* GePbCSn in P3m1, +3% equibiaxial strain in (0001), other strain components zero: DFT (PBEsol) mean distance to the nearest neighbour 2.371 Å, shortest distance from Ge to its first shell of neighbours 2.609 Å, longest distance from Ge to its first shell of neighbours 2.771 Å
* Cd₂SbTaAs₄ in Pmm2, same cell size and shape as Zn₂SbTaAs₄: DFT (r2SCAN) mean distance to the nearest neighbour 2.484 Å, mean distance from the Cd site to its 4 nearest neighbours 2.565 Å
* InAl4PN6 in P3m1, on the lattice of InAl4BN6: DFT (LDA) mean distance to the nearest neighbour 1.826 Å, mean distance from the P site to its first shell of neighbours 1.689 Å
* TaNbP₂ in R3̄m, same cell size and shape as TaNbAs₂: DFT (r2SCAN) mean distance to the nearest neighbour 2.617 Å, mean distance from the P site to its 6 nearest neighbours 2.626 Å
* Zn₂PBr in R3m, sheared by +3.38% between the [112̄0] and [11̄00] axes: PBE+D3(BJ) mean distance to the nearest neighbour 2.353 Å, shortest distance from Br to its first shell of neighbours 2.612 Å, longest distance from Br to its first shell of neighbours 2.668 Å
* MoSeTe in P6̄m2, +2% equibiaxial strain in (0001), other strain components zero: rev-vdW-DF2 mean distance to the nearest neighbour 2.653 Å, shortest distance from Te to its first shell of neighbours 2.723 Å, longest distance from Te to its first shell of neighbours 2.723 Å
* VSe₂, atomically thin sheet: DFT (PBE) mean distance to the nearest neighbour 2.495 Å, height between the outermost atoms 3.153 Å, lattice constant a 3.349 Å, mean distance from the V site to its 6 nearest neighbours 2.495 Å
* Sc3In2N5 in R-3m, +1.5% biaxial strain in the (0001) plane, other dimensions held: DFT (PBE) mean distance to the nearest neighbour 2.299 Å, shortest distance from Sc to its first shell of neighbours 2.278 Å, longest distance from Sc to its first shell of neighbours 2.311 Å
* Mg₂AgSn₂ in I4₁/amd, same cell size and shape as Li₂AgSn₂: DFT (PBEsol) mean distance to the nearest neighbour 2.715 Å, mean distance from the Mg site to its 12 nearest neighbours 3.075 Å
* CoCu2Pd3In6 in P2/m, on the lattice of CoCu2Au3In6: DFT (PBE) mean distance to the nearest neighbour 2.747 Å, mean distance from the Pd site to its 10 nearest neighbours 2.822 Å
* In₃GaS₄, atomically thin sheet: DFT (PBE) mean distance to the nearest neighbour 2.474 Å, height between the outermost atoms 5.176 Å, lattice constant a 3.837 Å, lattice constant b 6.667 Å, mean distance from the S site to its 3 nearest neighbours 2.506 Å
* fluorite-type PtGa2 in Fm-3m, on the lattice of PtAl2: DFT (PBEsol) mean distance to the nearest neighbour 2.557 Å, mean distance from the Ga site to its 4 nearest neighbours 2.557 Å
* AuZnAl in F4̄3m, same cell size and shape as PtZnAl: DFT (PBEsol) mean distance to the nearest neighbour 2.547 Å, mean distance from the Au site to its 8 nearest neighbours 2.547 Å
* In₄PAs₂Sb in R3m, +3% equibiaxial strain in (0001), other strain components zero: DFT (PBEsol) mean distance to the nearest neighbour 2.665 Å, shortest distance from In to its first shell of neighbours 2.581 Å, longest distance from In to its first shell of neighbours 2.854 Å
* TiCo₂Al in P4/mmm, [001] axis strained by -2.4%, remaining dimensions unchanged: DFT (PBEsol) mean distance to the nearest neighbour 2.483 Å, shortest distance from Ti to its first shell of neighbours 2.483 Å, longest distance from Ti to its first shell of neighbours 2.931 Å
* TaZrC₂ in R3̄m, same cell size and shape as TaNbC₂: DFT (PBEsol) mean distance to the nearest neighbour 2.205 Å, mean distance from the Zr site to its 6 nearest neighbours 2.261 Å
* WSSe, atomically thin sheet, -0.5% in-plane biaxial strain: DFT (PBEsol) mean distance to the nearest neighbour 2.436 Å, height between the outermost atoms 3.400 Å, shortest distance from W to its first shell of neighbours 2.392 Å, longest distance from W to its first shell of neighbours 2.524 Å
* NbMoO₅ in Amm2, same cell size and shape as VMoO₅: DFT (PBE) mean distance to the nearest neighbour 1.859 Å, mean distance from the Nb site to its 6 nearest neighbours 1.988 Å
* YVSe₄ in P3m1, same cell size and shape as BiVSe₄: PBE+D3(BJ) mean distance to the nearest neighbour 2.670 Å, mean distance from the Y site to its 6 nearest neighbours 2.789 Å
* Mo₂S₃Te in P3m1, [112̄0] axis strained by +1%, remaining dimensions unchanged: rVV10 mean distance to the nearest neighbour 2.497 Å, shortest distance from Mo to its first shell of neighbours 2.437 Å, longest distance from Mo to its first shell of neighbours 2.745 Å
* LaNdO3 in P3m1, +1% biaxial strain in the (0001) plane, other dimensions held: DFT (PBE) mean distance to the nearest neighbour 2.411 Å, shortest distance from O to its first shell of neighbours 2.326 Å, longest distance from O to its first shell of neighbours 2.780 Å
* WVS₄, atomically thin sheet, -1.5% in-plane biaxial strain: DFT (PBE) mean distance to the nearest neighbour 2.362 Å, height between the outermost atoms 3.080 Å, shortest distance from V to its first shell of neighbours 2.345 Å, longest distance from V to its first shell of neighbours 2.377 Å
* SnSi7 in P-43m, +1% biaxial strain in the (001) plane, other dimensions held: DFT (PBE) mean distance to the nearest neighbour 2.429 Å, shortest distance from Sn to its first shell of neighbours 2.562 Å, longest distance from Sn to its first shell of neighbours 2.562 Å
* In₂Al₄AsPSb₄ in P3m1, same cell size and shape as Ga₂Al₄AsPSb₄: DFT (PBE) mean distance to the nearest neighbour 2.559 Å, mean distance from the In site to its 4 nearest neighbours 2.710 Å
* InNbO₃ in R32, same cell size and shape as InVO₃: DFT (PBE) mean distance to the nearest neighbour 2.009 Å, mean distance from the Nb site to its 6 nearest neighbours 2.007 Å
* RbBiO3 in Pm-3m, -2.4% uniaxial strain along [110], other dimensions held: DFT (PBEsol) mean distance to the nearest neighbour 2.279 Å, shortest distance from Bi to its first shell of neighbours 2.107 Å, longest distance from Bi to its first shell of neighbours 2.132 Å
* LiSr₃IrO₆ in R3̄c, +1% equibiaxial strain in (0001), other strain components zero: DFT (PBEsol) mean distance to the nearest neighbour 2.144 Å, shortest distance from Li to its first shell of neighbours 2.257 Å, longest distance from Li to its first shell of neighbours 2.257 Å
* SnSi5C6 in C2, +2.4% biaxial strain in the (100) plane, other dimensions held: DFT (r2SCAN) mean distance to the nearest neighbour 1.926 Å, shortest distance from C to its first shell of neighbours 1.899 Å, longest distance from C to its first shell of neighbours 2.153 Å
* BiSb₃S₆, atomically thin sheet: DFT (PBE) mean distance to the nearest neighbour 2.517 Å, lattice constant a 3.866 Å, mean distance from the S site to its first shell of neighbours 2.584 Å
* ZrSeTe, atomically thin sheet, +1% in-plane biaxial strain: DFT (PBE) mean distance to the nearest neighbour 2.774 Å, height between the outermost atoms 3.332 Å, shortest distance from Zr to its first shell of neighbours 2.694 Å, longest distance from Zr to its first shell of neighbours 2.935 Å
* Li₂FeNi₃O₈ in R3̄m, +2.25% equibiaxial strain in (0001), other strain components zero: DFT (LDA) mean distance to the nearest neighbour 1.889 Å, shortest distance from O to its first shell of neighbours 1.872 Å, longest distance from O to its first shell of neighbours 1.963 Å
* Co6TiSiGe5 in P6mm, +1.5% uniaxial strain along [0001], other dimensions held: DFT (PBEsol) mean distance to the nearest neighbour 2.431 Å, shortest distance from Si to its first shell of neighbours 2.535 Å, longest distance from Si to its first shell of neighbours 2.571 Å